Calculated properties

| Compound | Space group | System | Method | Remark | Result |
|---|---|---|---|---|---|
| amorphous oxide with a metal composition of In:Ga:Zn = 2:1:1 | - | O atom (bonded to 2 In, 1 Ga and 1 Zn; 2.79 Å from the defect) at an O vacancy with one H 2.3 Å away (charge -1; as H on metal; the missing O was bonded to 1 In, 1 Ga and 1 Zn; the metals nearest to the vacant site are Ga at 1.6 Å, In at 1.8 Å, Zn at 2.6 Å, Zn at 2.9 Å and Ga at 3.4 Å) | LAK on r2SCAN geometries | such values missed their lab check; a learned potential made the glass; metals trap two of the electrons, and in HSE06 such forms are almost never as stable as charge +1 | quadrupole coupling C_Q of ¹⁷O 2.36 MHz |
| hafnium disilicide | No. 63 | C49 structure, axes c < a < b, in tension along [100], other stresses relaxed | r2SCAN | - | lowest phonon frequency (over a small supercell's wavevectors without the translations, negative if imaginary, at 7.5% tensile strain) 2.45 THz; lowest phonon frequency (over a small supercell's wavevectors without the translations, negative if imaginary, at 10% tensile strain) 0.86 THz |
| bare bixbyite Y2O3(111) | - | C atom (in C5H7O2; bonded to 3 H and C; one of 2 alike) of reacted acetylacetone (enol) (split into C5H7O2 (on Y) and H (on O)), coverage 0.52 per nm² | HSE06 ΔSCF on r2SCAN+rVV10 geometries | its lab check passed, but had no case like this; other products may be lower | core-level C 1s binding energy (from the vacuum level of the adsorbate-free surface, calibrated to one measured line) 290.46 eV |
| tantalum carbide | No. 225 | calcium diffusing by the vacancy mechanism, replacing tantalum, with a tantalum-site vacancy as its partner | RPBE on r2SCAN geometries | not checked against measurements | solute-vacancy binding energy (positive if they attract) -0.11 eV |
| amorphous oxide with a metal composition of In:Ga:Zn = 2:3:1 | - | O atom (bonded to 2 Ga at 1.84 Å), defect-free quenched configuration #7 | r2SCAN | such values missed their lab check; a learned potential made the glass | quadrupole coupling C_Q of ¹⁷O 4.97 MHz; field-gradient asymmetry η 0.68 |
| amorphous In-Zn-O with In:Zn = 1:5 | - | Zn atom (bonded to 3 O; to 4 O without the defect; 3.05 Å from the defect) at interstitial H (charge -1; as a hydroxyl; nearest metals Zn at 2.4 Å, Zn at 2.4 Å, Zn at 2.4 Å, Zn at 2.6 Å and Zn at 2.7 Å) | HSE06 on r2SCAN geometries | such values missed their lab check; a learned potential made the glass; metals trap two of the electrons, and in HSE06 such forms are almost never as stable as charge +1; includes a lasting rearrangement of the glass | quadrupole coupling C_Q of ⁶⁷Zn -18.4 MHz |
| SiCl<sub>4</sub> on Mo<sub>3</sub>Si(110) with Si termination and an Cl precoverage of 4.4 per nm² | - | surface cell area 1.35 nm² | rev-vdW-DF2 | this method missed its lab check on clean surfaces | adsorption energy (negative if bound) -0.51 eV |
| diamond cubic Si | Fd-3m | Ga on Si's site next to interstitial Mn, net spin 5 μB at charge +1 and 4 μB at charge 0 | DD-r2SCAN | such values missed their lab check | emission width at 0 K (electron capture at charge +1) 0.09 eV; emission width at 0 K (hole capture at charge 0) 0.11 eV |